{"compound": "SiO2/4H-SiC (polar faces, model 4)", "system": "regular C-C bond with added 2 H (charge +2; 0.1 Å into the 4H-SiC from the interface at the Si face (0001) of 4H-SiC; nearest its centre are C at 1.2 Å, H at 1.8 Å and Si at 1.8 Å) in a stack", "method": "PBEsol on HSE06 geometries", "remark": "atoms' shifts narrowly missed their lab check; one small model of the interface; a bond of the stack has broken; the named bond stays whole, and another breaks", "defect-induced C 1s core-level binding-energy shift without final-state effects, for an individual atom 1.2 Å from the defect centre [eV]": 1.07, "defect-induced Si 2p core-level binding-energy shift without final-state effects, for an individual atom 1.8 Å from the defect centre [eV]": 0.99, "defect-induced C 1s core-level binding-energy shift without final-state effects, for an individual atom 1.9 Å from the defect centre [eV]": 0.89, "defect-induced Si 2p core-level binding-energy shift without final-state effects, for an individual atom 2.0 Å from the defect centre [eV]": 1.57, "defect-induced O 1s core-level binding-energy shift without final-state effects, for an individual atom 2.1 Å from the defect centre [eV]": 1.26, "defect-induced O 1s core-level binding-energy shift without final-state effects, for an individual atom 2.2 Å from the defect centre [eV]": 3.35}